Computed values

compound; method; remark; result
Langmuir-Hinshelwood step O* + C5H5* → OH* + cyclo[CCHCHCHCH]* on the (111) facet of Mo; rev-vdW-DF2; the barrier may be far too high, as the path may not begin at the reactant's lowest pose; "C-H distance in the transition state (breaking bond) 1.41 Å; H-O distance in the transition state (forming bond) 1.23 Å; magnitude of the transition state's imaginary frequency (rigid slab) 1359 cm-1; net Bader charge on the adsorbate in the transition state -1.37 e; zero-point correction to the forward barrier -0.15 eV"
the reaction Ru(EtCp)2* → Ru(cyclo[C(CH2CH3)CCHCHCH])(EtCp)* + H* on Ru(10-15); rev-vdW-DF2; the barrier may be too low, as DFT didn't follow the whole path; "C-H distance in the transition state (breaking bond) 1.42 Å; magnitude of the transition state's imaginary frequency (rigid slab) 440 cm-1; net Bader charge on the adsorbate in the transition state -0.26 e; zero-point correction to the forward barrier -0.04 eV"
the reaction CH3CHCH2* → CH3CHCH* + H* on Rh(211); rev-vdW-DF2; -; "C-H distance in the transition state (breaking bond) 1.66 Å; magnitude of the transition state's imaginary frequency (rigid slab) 760 cm-1; net Bader charge on the adsorbate in the transition state -0.13 e; zero-point correction to the forward barrier -0.13 eV"
conversion of surface-bound cyclo[CH(O)CHCHCHCHCH] to cyclo[CCHCH(O)CHCHCH] by O adatoms, with OH* as co-product, on Ir(111); rev-vdW-DF2; -; "C-H distance in the transition state (breaking bond) 1.46 Å; H-O distance in the transition state (forming bond) 1.26 Å; magnitude of the transition state's imaginary frequency (rigid slab) 1661 cm-1; net Bader charge on the adsorbate in the transition state -1.21 e; zero-point correction to the forward barrier -0.18 eV"
CH2CH* dissociation to C2H2* + H* at the (111) surface of nickel; rev-vdW-DF2; -; "C-H distance in the transition state (breaking bond) 1.27 Å; magnitude of the transition state's imaginary frequency (rigid slab) 260 cm-1; net Bader charge on the adsorbate in the transition state -0.53 e; zero-point correction to the forward barrier -0.10 eV"